First-principles data

* W₂MoSi₆ [C222, orthorhombic], (001) facet, 19.8 Å thick film: vdW-DF-C09 vacuum work function 4.2 eV
* M'-YTaO₄ [P2/c, monoclinic], neutral tantalum monovacancy, cell size N_atoms = 24: GGA-PBEsol average nearest-neighbor outward relaxation at the defect site 0.249 Å, maximum host-atom displacement 0.735 Å
* SrCdSbF [P4/nmm, tetragonal], (100) facet, 6.6 Å thick film: RPBE surface energy σ 0.5 J m-2
* ZrCo₆Ge₆ [P6/mmm, hexagonal], (101̄1) facet, 7.6 Å thick film: GGA-PBE ⟨dNN⟩ 2.419 Å, height difference between the highest and lowest nuclei in the film 6.459 Å, shortest interatomic distance d_min 2.313 Å
* Se [Pbam, orthorhombic], substitutional iodine, 3.12% I doping: r2SCAN+D3(BJ) (remark: doubtful) density of states N(E) averaged over approximately EF ± 0.4 eV 0.409 states/eV per atom
* cubic Laves phase TaCo₂, molybdenum at the tantalum position, 25% Mo doping: RPBE density of states N(E) averaged over approximately EF ± 0.4 eV 1.528 states/eV per atom, spin polarisation near the Fermi level -12.01 %, largest on-site spin moment 0.392 μ_B
* PdSe2 [Pbca], As substituting for Se, 1 in 16: PET-OMAD-S (machine-learned potential) (remark: doubtful: it includes the strain energy of another functional's geometry) ΔE_sub -0.2 eV
* Cd₂SSe [P4/mmm, tetragonal], (110) facet, 5.5 Å thick film: LDA valence band maximum below the vacuum level 5.5 eV